a calculation of effective masses (r2SCAN on HSE06's structure, without spin-orbit coupling) gives ZnBeSe2 (zinc beryllium selenide) [Cm, No. 8] a hole mass in the lightest direction of 0.23 mₑ, a hole mass in the heaviest direction of 4.13 mₑ, a holes' distance to the next band at their edge of 0.15 eV, an electrons' least distance to the next band, among the states near their edge of 0.50 eV and a holes' least distance to the next band, among the states near their edge of 0.08 eV. a calculation of effective masses (r2SCAN on HSE06's structure, without spin-orbit coupling) gives Tl2TeO3 [P6_3, No. 173] a hole mass in the lightest direction of 0.69 mₑ, a hole mass in the heaviest direction of 1.39 mₑ, a holes' distance to the next band at their edge of 0.43 eV, an electrons' least distance to the next band, among the states near their edge of 0.30 eV and a holes' least distance to the next band, among the states near their edge of 0.26 eV. a calculation of effective masses (r2SCAN on HSE06's structure, without spin-orbit coupling) gives Ga2ZnGeN4 [I-42m, No. 121] a hole mass in the lightest direction of 0.85 mₑ, a hole mass in the heaviest direction of 1.02 mₑ, a holes' distance to the next band at their edge of 0.08 eV, an electrons' least distance to the next band, among the states near their edge of 1.55 eV and a holes' least distance to the next band, among the states near their edge of 0.00 eV. a calculation of effective masses (r2SCAN on HSE06's structure, without spin-orbit coupling) predicts that BiGeAsO6 [R3] has a hole mass in the lightest direction of 1.14 mₑ, a hole mass in the heaviest direction of 4.07 mₑ, a holes' distance to the next band at their edge of 0.64 eV, an electrons' least distance to the next band, among the states near their edge of 1.93 eV and a holes' least distance to the next band, among the states near their edge of 0.54 eV. r²SCAN gives YHf2TaO8 (yttrium hafnium tantalum oxide) [P2/c, No. 13] a hole mass in the lightest direction of 0.70 mₑ, a density-of-states mass of the holes of 2.32 mₑ, a holes' distance to the next band at their edge of 0.18 eV, a holes' least distance to the next band, among the states near their edge of 0.06 eV and a distance from the holes' edge to the other spin's of 0.00 eV. a calculation of effective masses (r2SCAN on HSE06+D3's structure, without spin-orbit coupling) predicts that ZrCl2 [P63/mmc] has a hole mass in the lightest direction of 0.48 mₑ, a hole mass in the heaviest direction of 6.29 mₑ, a density-of-states mass of the holes of 1.66 mₑ, a holes' distance to the next band at their edge of 0.08 eV and a holes' least distance to the next band, among the states near their edge of 0.00 eV. a calculation of effective masses (r2SCAN on HSE06+D3's structure, without spin-orbit coupling) predicts that PdIBr [P2_1, No. 4] has a hole mass in the lightest direction of 0.63 mₑ, a hole mass in the heaviest direction of 4.28 mₑ, a holes' distance to the next band at their edge of 0.28 eV, an electrons' least distance to the next band, among the states near their edge of 0.26 eV, a holes' least distance to the next band, among the states near their edge of 0.21 eV and a greatest mass of either carrier in any direction in r2SCAN of 4.28 mₑ. a calculation of effective masses (r2SCAN on HSE06's structure, without spin-orbit coupling) predicts that NaCa2AgSb2 (sodium calcium silver antimonide) [Pmn2_1, No. 31] has a hole mass in the lightest direction of 0.15 mₑ, a hole mass in the heaviest direction of 0.94 mₑ, a holes' distance to the next band at their edge of 0.09 eV, an electrons' least distance to the next band, among the states near their edge of 0.00 eV, a holes' least distance to the next band, among the states near their edge of 0.00 eV and a mean mass of the heavier carrier in r2SCAN of 0.37 mₑ. a calculation of effective masses (r2SCAN on HSE06's structure, without spin-orbit coupling) gives KCuO (potassium copper oxide) [I4/mmm, No. 139] a hole mass in the lightest direction of 3.57 mₑ, a hole mass in the heaviest direction of 27.51 mₑ, a holes' distance to the next band at their edge of 0.54 eV, an electrons' least distance to the next band, among the states near their edge of 0.84 eV and a holes' least distance to the next band, among the states near their edge of 0.20 eV. a calculation of effective masses (r2SCAN on HSE06's structure, without spin-orbit coupling) gives K2MgZnP2 [Pmmn] a hole mass in the lightest direction of 0.27 mₑ, a hole mass in the heaviest direction of 7.10 mₑ, a holes' distance to the next band at their edge of 0.07 eV, an electrons' least distance to the next band, among the states near their edge of 0.49 eV, a holes' least distance to the next band, among the states near their edge of 0.00 eV and a mean mass of the heavier carrier in r2SCAN of 0.58 mₑ. a calculation of effective masses (r2SCAN on HSE06's structure, without spin-orbit coupling) gives SnWO4 [C2/c] a hole mass in the lightest direction of 0.602 mₑ, a hole mass in the heaviest direction of 2.946 mₑ and a holes' distance to the next band at their edge of 1.25 eV. a calculation of effective masses (r2SCAN on HSE06's structure, without spin-orbit coupling) gives NaCuHfSe3 (sodium copper hafnium selenide) [Cmcm, No. 63] a hole mass in the lightest direction of 0.22 mₑ, a hole mass in the heaviest direction of 39.65 mₑ, a holes' distance to the next band at their edge of 0.29 eV, an electrons' least distance to the next band, among the states near their edge of 0.01 eV, a holes' least distance to the next band, among the states near their edge of 0.22 eV and a mean mass of the heavier carrier in r2SCAN of 0.55 mₑ. a calculation of effective masses (r2SCAN on HSE06's structure, without spin-orbit coupling) predicts that K2LuScS4 (potassium lutetium scandium sulfide) [P-3m1, No. 164] has a hole mass in the lightest direction of 0.61 mₑ, a holes' distance to the next band at their edge of 0.00 eV, an electrons' least distance to the next band, among the states near their edge of 0.46 eV, a holes' least distance to the next band, among the states near their edge of 0.00 eV and a mean mass of the heavier carrier in r2SCAN of 1.02 mₑ. a calculation of effective masses (r2SCAN on HSE06's structure, without spin-orbit coupling) gives LiScO2 (lithium scandium oxide) [I4_1/amd, No. 141] a hole mass in the lightest direction of 1.20 mₑ, a hole mass in the heaviest direction of 3.70 mₑ, a holes' distance to the next band at their edge of 0.00 eV, an electrons' least distance to the next band, among the states near their edge of 0.83 eV and a holes' least distance to the next band, among the states near their edge of 0.00 eV. a calculation of effective masses (r2SCAN on HSE06's structure, without spin-orbit coupling) predicts that K4BeP2 [R-3m] has a hole mass in the lightest direction of 3.51 mₑ, a hole mass in the heaviest direction of 23.71 mₑ, a holes' distance to the next band at their edge of 0.49 eV, an electrons' least distance to the next band, among the states near their edge of 1.73 eV and a holes' least distance to the next band, among the states near their edge of 0.00 eV. a calculation of effective masses (r2SCAN on HSE06's structure, without spin-orbit coupling) predicts that AlSbO4 [Cmmm] has a hole mass in the lightest direction of 1.06 mₑ, a hole mass in the heaviest direction of 1.77 mₑ, a holes' distance to the next band at their edge of 0.69 eV, a least vertical distance from the electrons' band to the next, near its edge, in r2SCAN of 3.54 eV and a holes' least distance to the next band, among the states near their edge of 0.60 eV. a calculation of effective masses (r2SCAN on HSE06's structure, without spin-orbit coupling) gives YInSb2O8 [P-31m] a hole mass in the lightest direction of 4.81 mₑ, a hole mass in the heaviest direction of 14.02 mₑ, a holes' distance to the next band at their edge of 0.12 eV, an electrons' least distance to the next band, among the states near their edge of 2.15 eV, a holes' least distance to the next band, among the states near their edge of 0.00 eV and a distance from the electrons' edge to the other spin's of 0.00 eV. a calculation of effective masses (r2SCAN on HSE06's structure, without spin-orbit coupling) predicts that BaO (barium oxide) [F-43m, No. 216] has a hole mass in the lightest direction of 2.326 mₑ, a hole mass in the heaviest direction of 2.326 mₑ and a holes' distance to the next band at their edge of 0.00 eV. a calculation of effective masses (r2SCAN on HSE06's structure, without spin-orbit coupling) predicts that MgBa2TeO6 [Fm-3m, No. 225] has a hole mass in the lightest direction of 2.13 mₑ, a hole mass in the heaviest direction of 2.13 mₑ, a holes' distance to the next band at their edge of 0.00 eV, an electrons' least distance to the next band, among the states near their edge of 2.61 eV and a holes' least distance to the next band, among the states near their edge of 0.00 eV. a calculation of effective masses (r2SCAN on HSE06's structure, without spin-orbit coupling) predicts that SnYSbO6 [P4_2nm, No. 102] has a hole mass in the lightest direction of 2.19 mₑ, a hole mass in the heaviest direction of 2.25 mₑ, a holes' distance to the next band at their edge of 0.52 eV, an electrons' least distance to the next band, among the states near their edge of 1.70 eV, a holes' least distance to the next band, among the states near their edge of 0.20 eV and a distance from the electrons' edge to the other spin's of 0.00 eV. a calculation of effective masses (r2SCAN on HSE06+D3's structure, without spin-orbit coupling) gives SnS (tin sulfide) [Pnma, No. 62] a hole mass in the lightest direction of 0.19 mₑ, a hole mass in the heaviest direction of 1.91 mₑ, a holes' distance to the next band at their edge of 0.39 eV, an electrons' least distance to the next band, among the states near their edge of 0.63 eV and a holes' least distance to the next band, among the states near their edge of 0.00 eV. As measured, SnS (Pnma) has a hole mass of 0.95 m_e (orthorhombic, density-of-states). a calculation of effective masses (r2SCAN on HSE06's structure, without spin-orbit coupling) predicts that SnGe2O6 [P-31m, No. 162] has a hole mass in the lightest direction of 1.47 mₑ, a hole mass in the heaviest direction of 18.42 mₑ, a holes' distance to the next band at their edge of 0.33 eV, a least vertical distance from the electrons' band to the next, near its edge, in r2SCAN of 5.00 eV and a holes' least distance to the next band, among the states near their edge of 0.00 eV. a calculation of effective masses (r2SCAN on HSE06's structure, without spin-orbit coupling) gives KLiTiO3 (potassium lithium titanium oxide) [Cmcm, No. 63] a hole mass in the lightest direction of 1.45 mₑ, a hole mass in the heaviest direction of 8.10 mₑ, a holes' distance to the next band at their edge of 0.26 eV, an electrons' least distance to the next band, among the states near their edge of 0.79 eV and a holes' least distance to the next band, among the states near their edge of 0.00 eV. a calculation of effective masses (r2SCAN on HSE06's structure, without spin-orbit coupling) predicts that ThOSe [P4/nmm, No. 129] has a hole mass in the lightest direction of 0.40 mₑ, a hole mass in the heaviest direction of 0.86 mₑ, a holes' distance to the next band at their edge of 0.00 eV, an electrons' least distance to the next band, among the states near their edge of 0.96 eV, a holes' least distance to the next band, among the states near their edge of 0.00 eV and a mean mass of the heavier carrier in r2SCAN of 0.50 mₑ. a calculation of effective masses (r2SCAN on HSE06+D3's structure, without spin-orbit coupling) gives InBr [I41/amd] a hole mass in the lightest direction of 0.25 mₑ, a hole mass in the heaviest direction of 11.74 mₑ, a density-of-states mass of the holes of 1.42 mₑ, a holes' distance to the next band at their edge of 1.07 eV and a holes' least distance to the next band, among the states near their edge of 0.74 eV. a calculation of effective masses (r2SCAN on HSE06+D3's structure, without spin-orbit coupling) gives SbSeI [Pnma, No. 62] a hole mass in the lightest direction of 0.75 mₑ, a hole mass in the heaviest direction of 1.23 mₑ, a holes' distance to the next band at their edge of 0.09 eV, an electrons' least distance to the next band, among the states near their edge of 0.00 eV and a holes' least distance to the next band, among the states near their edge of 0.00 eV. a calculation of effective masses (r2SCAN on HSE06's structure, without spin-orbit coupling) predicts that rhombohedral double perovskite BiBa2SbO6 has a hole mass in the lightest direction of 0.81 mₑ, a hole mass in the heaviest direction of 0.83 mₑ, a holes' distance to the next band at their edge of 1.18 eV, an electrons' least distance to the next band, among the states near their edge of 2.23 eV, a holes' least distance to the next band, among the states near their edge of 1.09 eV and a distance from the electrons' edge to the other spin's of 0.00 eV. a calculation of effective masses (r2SCAN on HSE06+D3's structure, without spin-orbit coupling) predicts that AlIn2AsSe3 [P3m1, No. 156] has a hole mass in the lightest direction of 0.61 mₑ, a holes' distance to the next band at their edge of 0.00 eV, an electrons' least distance to the next band, among the states near their edge of 1.42 eV and a holes' least distance to the next band, among the states near their edge of 0.00 eV. r²SCAN gives orthorhombic InS [Pnnm, No. 58] a hole mass in the lightest direction of 0.29 mₑ, a hole mass in the heaviest direction of 0.87 mₑ, a holes' distance to the next band at their edge of 0.97 eV, an electrons' least distance to the next band, among the states near their edge of 0.64 eV and a least vertical distance from the holes' band to the next, near its edge, in r2SCAN of 0.57 eV. a calculation of effective masses (r2SCAN on HSE06's structure, without spin-orbit coupling) gives CdSiN2 [I-42d, No. 122] a hole mass in the lightest direction of 1.04 mₑ, a hole mass in the heaviest direction of 1.38 mₑ, a holes' distance to the next band at their edge of 0.69 eV, a least vertical distance from the electrons' band to the next, near its edge, in r2SCAN of 1.41 eV and a holes' least distance to the next band, among the states near their edge of 0.31 eV. a calculation of effective masses (r2SCAN on HSE06+D3's structure, without spin-orbit coupling) predicts that Sb2S2BrCl [Pmc2_1, No. 26] has a hole mass in the lightest direction of 0.52 mₑ, a hole mass in the heaviest direction of 1.15 mₑ, a holes' distance to the next band at their edge of 0.57 eV, an electrons' least distance to the next band, among the states near their edge of 0.01 eV and a holes' least distance to the next band, among the states near their edge of 0.33 eV. a calculation of effective masses (r2SCAN on HSE06+D3's structure, without spin-orbit coupling) predicts that anticotunnite Cs2Se has a hole mass in the lightest direction of 1.61 mₑ, a hole mass in the heaviest direction of 3.80 mₑ, a holes' distance to the next band at their edge of 0.06 eV, an electrons' least distance to the next band, among the states near their edge of 0.16 eV and a holes' least distance to the next band, among the states near their edge of 0.00 eV.